First-principles data

Compound; Space group; Case; Method; Result
sodium iron trifluoride; Cmcm; under uniaxial strain of +2% in the [010] direction; LDA; calculated E_gap 0.00 eV
Ti-Fe-In compound TiFe₂In; P4/mmm; ++−− spin pattern; PBEsol; atomic volume 13.5 Å3/atom